First-principles data

| formula | symmetry | case | method | remark | work function φ [eV] |
|---|---|---|---|---|---|
| Al3Fe4Ta | P4/mmm, tetragonal | (110) facet, slab thickness = 8.3 Å | DFT-PBEsol | - | 4.71 |
| Co2Ga2Ge | P-3m1, trigonal | (10-10) facet, slab thickness = 13.7 Å | OFR2 | - | 4.53 |
| BaZnAl3 | - | (100) film, about 13 Å thick | optB88-vdW | - | 3.75 |
| Al6CoGa2 | Immm, orthorhombic | (001) facet, slab thickness = 12.4 Å | DFT-HSE06 | doubtful: the k-mesh, or the interpolation on it, may be too coarse | 4.50 |
| Hf2SiZn | P2_1/m, monoclinic | (110) facet, slab thickness = 8.9 Å | BEEF-vdW | - | 4.20 |
| Al4Mo | I4/m, tetragonal | (100) facet, slab thickness = 6.5 Å | TM | - | 4.64 |
| Ni3P | Cmcm, orthorhombic | (001) facet, slab thickness = 13.1 Å | HISS | - | 4.22 |
| ordered Zr0.5Ti0.5MoC2 | C2/m, monoclinic | (010) facet, slab thickness = 4.6 Å | DFT-r2SCAN | - | 3.94 |
| Ni2SeY2 | R-3m, rhombohedral | (10-11) facet, slab thickness = 13.4 Å | r²SCAN+rVV10 | - | 2.83 |
| Ca3GaIn2Mg3 | - | thin (10-10)-oriented layer, thickness ≈ 14 Å, indices referred to the ordered cell, Li substituted for the outermost Ca | HISS | - | 3.51 |
| GeNiRu2Si2 | P4/mmm, tetragonal | (110) facet, slab thickness = 4.2 Å | DFT-PBEsol | - | 4.94 |
| CaNiGe | P4/nmm | (100) surface, 6.2 Å film | DFT-PBEsol | - | 3.22 |
| AsAu3Mg4 | R-3m, rhombohedral | (10-10) facet, slab thickness = 4.0 Å | MS-B86bl | - | 3.94 |
| beta-MoGe2 | I4/mmm | (100) surface, 4.9 Å film | DFT-PBEsol | - | 4.74 |
| Ag2PtY | I4/mmm, tetragonal | (100) facet, slab thickness = 6.0 Å | DFT-HSE06 | - | 3.95 |
| Al3Zn | P4/mmm, tetragonal | (110) facet, slab thickness = 4.0 Å | r²SCAN+D3(BJ)-ATM | - | 4.40 |
| Cr2S4Zr | C2/m, monoclinic | (001) facet, slab thickness = 10.8 Å | BEEF-vdW | - | 4.69 |
| Ag2InY3 | P4/mmm, tetragonal | (101) facet, slab thickness = 13.7 Å | TM | - | 3.46 |
| GeLaTa | P4/nmm, tetragonal | (100) facet, slab thickness = 6.1 Å | DFT-HSE06 | - | 3.42 |
| AlCaCu | - | thin (100)-oriented layer, slab thickness of about 14 Å, surface indexed in the ordered cell | DFT-r2SCAN | - | 3.93 |
| MgZr | P4/nmm, tetragonal | (001) facet, slab thickness = 9.5 Å | r²SCAN+SOC | - | 3.38 |
| Al5IrRh4 | P4/mmm, tetragonal | (110) facet, slab thickness = 8.4 Å | TASK | - | 4.69 |
| AlAuScZn | F-43m, cubic | (110) facet, slab thickness = 11.4 Å | r²SCAN+D3(BJ)-ATM+SOC | - | 4.20 |
| LaCo2Zn5 | - | (010) film, about 7 Å thick (on the ordered crystal's own axes), with Ag for the outermost Zn | TM | - | 4.10 |